Calculations on the tetragonal Cu1 Ge1 Hf1 (001) surface (I4/mmm) (20.0-Å-thick slab) with DFT-LDA (remark: doubtful: it includes the strain energy of another functional's geometry) yield a surface formation energy of 2.04 J m-2. With DFT (PBEsol), we obtain for the (100) surface of α-cristobalite SiO2 (P41212) (5.0 Å film) a surface formation energy of 0.67 J m-2. In experiments on SiO2 (phase not stated), the mean surface energy is 0.287 J/m².